{"formula": "Rh2VAl", "sg": "Fm-3m", "xc": "DFT-PBE", "D_calc [g/cm3]": 8.49, "formation energy with respect to competing phases [meV/atom]": 95, "cohesive energy [eV atom⁻¹]": 5.71, "density of states at the Fermi level [per eV per atom]": 1.46}
{"formula": "B2 NbRu", "xc": "DFT-r2SCAN", "D_calc [g/cm3]": 10.17, "cohesive energy [eV atom⁻¹]": 6.58, "density of states at the Fermi level [per eV per atom]": 1.26}
{"formula": "Pb2Fe2O5", "sg": "No. 139", "xc": "r2SCAN+U", "D_calc [g/cm3]": 6.50, "formation energy with respect to competing phases [meV/atom]": 79, "expt.": "Pb2Fe2O5 (tetragonal): density = 8180 kg/m³"}
{"formula": "PbScSnF7", "sg": "P4/nmm", "xc": "r2SCAN+rVV10", "D_calc [g/cm3]": 5.31, "formation energy with respect to competing phases [meV/atom]": 109, "cohesive energy [eV atom⁻¹]": 4.82}
{"formula": "Ac7CoN2", "sg": "P-3m1", "xc": "DFT-r2SCAN", "D_calc [g/cm3]": 8.49, "formation energy with respect to competing phases [meV/atom]": 20, "cohesive energy [eV atom⁻¹]": 4.40, "density of states at the Fermi level [per eV per atom]": 0.52}
{"formula": "BaSr2Sb4", "sg": "No. 65", "xc": "DFT-r2SCAN", "D_calc [g/cm3]": 5.19, "formation energy with respect to competing phases [meV/atom]": 91, "cohesive energy [eV atom⁻¹]": 3.22, "density of states at the Fermi level [per eV per atom]": 0.38}
{"formula": "KBaSb", "sg": "P-62m", "xc": "r2SCAN+rVV10", "D_calc [g/cm3]": 4.11, "formation energy with respect to competing phases [meV/atom]": 60, "cohesive energy [eV atom⁻¹]": 2.95}
{"formula": "Rb2ZrO3", "sg": "Cmc21", "xc": "DFT-r2SCAN", "D_calc [g/cm3]": 4.39, "formation energy with respect to competing phases [meV/atom]": -48, "cohesive energy [eV atom⁻¹]": 5.28}
{"formula": "KBrO4", "sg": "No. 88", "xc": "DFT-r2SCAN", "D_calc [g/cm3]": 3.10, "formation energy with respect to competing phases [meV/atom]": 267, "cohesive energy [eV atom⁻¹]": 2.67}
{"formula": "NaPO3NH3", "sg": "No. 173", "xc": "DFT-r2SCAN", "D_calc [g/cm3]": 2.31, "formation energy with respect to competing phases [meV/atom]": -19, "cohesive energy [eV atom⁻¹]": 4.29}
{"formula": "NaClF4", "sg": "C2/m", "xc": "DFT-r2SCAN", "D_calc [g/cm3]": 2.67, "cohesive energy [eV atom⁻¹]": 2.46}
{"formula": "BiIrSe2S", "sg": "No. 62", "xc": "r2SCAN+rVV10", "D_calc [g/cm3]": 8.98, "cohesive energy [eV atom⁻¹]": 4.15}